Calculated properties

orthorhombic TiGeO4 in Cmmm, orthorhombic / HSEsol / computed E_g (direct): 2.738 eV
Zn2Al3InSe8 in C2 / PBEsol / D_calc: 4.687 g/cm3 / mean nearest-neighbour distance: 2.428 Å / a: 7.820 Å / length of lattice vector b: 11.09 Å / length of lattice vector c: 7.831 Å / conventional unit-cell parameter β: 90.00 degrees
orthorhombic titanium silicide (TiSi) in Cmmm, orthorhombic / MACE-MPA-0 (machine-learned potential) (remark: without LO-TO splitting) / highest-frequency Γ mode without LO–TO splitting: 376 1/cm
tetragonal VTiCN in P4/mmm, tetragonal, +1% axial strain in the [001] direction / PBEsol / a: 2.959 Å / length of lattice vector c: 4.184 Å / D_calc: 5.660 g/cm3 / mean nearest-neighbour distance: 2.092 Å / minimum first-shell distance around C: 2.092 Å / longest C bond length in the first coordination shell: 2.092 Å
ScInGa2O6 in Cm / MACE-MPA-0 (machine-learned potential) (remark: without LO-TO splitting) / highest-frequency Γ mode without LO–TO splitting: 680 1/cm
orthorhombic ordered Ta0.5Nb0.5MoS4 in Imm2, orthorhombic, +1% (010) biaxial strain / rev-vdW-DF2 / average volume per atom: 18.8 A^3/atom
monoclinic lutetium tantalum oxide (LuTaO4) in P21, monoclinic / HSE06@PBE / computed E_g (direct): 5.369 eV
LuNiGe3 in Cmmm / PBE / ΔE_f: -0.51 eV atom⁻¹